DFT results

[r2SCAN] Cr₁₀WRe [P1̄]: average volume per atom = 12 Å3/atom
[HSE06] Ga5NAs4 [Imm2], (100) surface, 7.7 Å film: electron affinity (EA) = 3.7 eV
[r2SCAN] GaAgSc₂ [Fm3̄m], platinum on the gallium site, substituted fraction x = 1/8: lattice parameter a = 6.761 Å, average nearest-neighbor distance at the 8-coordinate dopant site = 2.858 Å, relative change in mean atomic volume = -0.469 %
[r2SCAN] Sc₃YMg₃ (0001) surface [P6₃/m], 7.8 Å thick film: avg. NN distance rNN = 3.190 Å, slab thickness d between the centres of the outermost atoms = 5.795 Å, shortest interatomic distance = 3.133 Å
[BEEF-vdW] Sn₃Zn₅Sr₂ [Cmm2]: DOS within ~0.4 eV of EF = 0.288 states/eV per atom
[N12] In₅Ag₂Ca [Immm], copper on the silver site, substituted fraction x = 1/6 (remark: doubtful: it includes the strain energy of another functional's geometry): substitution energy E_sub = 0.0 eV
[r2SCAN] wollastonite-type CaGeO₃, iron on the germanium site (site 3 of 3), substituted fraction x = 1/6: substitution energy E_sub = 2.0 eV
[PBEsol] Na₂K₂SSe [P4mm], arsenic on the sulfur site, substituted fraction x = 1/4: substitution energy E_sub = 3.0 eV
[PET-OMAD-S (machine-learned potential)] YGe [Pnma], antimony on the germanium site, substituted fraction x = 1/16: substitution energy E_sub = 0.2 eV
[MS-B86bl] Ga₃PtSc₂YGe₂ (010) surface [Amm2], 17.8 Å thick film: work function = 3.2 eV
[r2SCAN] Y₈As₃Te₄Se [R3̄m], neutral native selenium interstitial, 32-atom supercell, elemental reference states: formation energy E_f = 1.4 eV
[r2SCAN] Co₃Si (100) surface [I4/mmm], 5.3 Å thick film: DOS within ~0.2 eV of EF = 0.701 states/eV per atom, spin polarisation in the vicinity of the Fermi level = -41.72 %, largest on-site spin moment = 1.869 μB
[LDA] Ni₄Pd, (110)-oriented film, thickness ≈ 8 Å, indexed as {210} in the underlying cubic cell: net magnetization = 0.6 Bohr magnetons per atom
[HSE06] HgZn4SeTe4 [R3m], Al substituting for Hg, 1 in 4: computed maximum bandgap in the neighbourhood of the Fermi energy = 1.088 eV, computed gap between the highest occupied and lowest unoccupied levels = 0.000 eV
[BLYP] Ti₂TaO₆ (001) surface [P4₂/mnm], 4.5 Å thick film: net magnetization = 0.1 Bohr magnetons per atom
[HSE06] ordered In₀.₂₅Al₀.₇₅Sb (112̄0) surface [R3m], 4.4 Å thick film: electron affinity (EA) = 3.5 eV
[r²SCAN+D3(BJ)-ATM] CuAgS (100) surface [Pnma], 11.9 Å thick film: VBM depth below vacuum = 3.4 eV
[SevenNet-l3i5 (machine-learned potential)] ordered Sc₁.₅Al₀.₅N [P6₃/mmc], boron on the nitrogen site, substituted fraction x = 1/16: substitution energy E_sub = 3.6 eV
[HISS] L12 Cu₃Pd [Pm3̄m]: DOS within ~0.4 eV of EF = 0.228 states/eV per atom
[SevenNet-0 (machine-learned potential)] pyrite CoS₂: formation energy from the elements = -0.3 eV per atom; vs lab value: formation enthalpy = -150.9 kJ/mol (cattierite, 298 K)
[HSE06] Y3C [R-3m], (11-20) surface, 5.3 Å film: work function = 3.0 eV
[LDA] MgPtAs [F-43m], (110) surface, 6.4 Å film (remark: doubtful): DOS within ~0.2 eV of EF = 0.452 states/eV per atom
[PBEsol] FeSnMgF₆ [C2]: largest on-site spin moment = 3.438 μB
[TASK] Cu₅Pd₄ (001) surface [Immm], 10.6 Å thick film: DOS within ~0.2 eV of EF = 0.463 states/eV per atom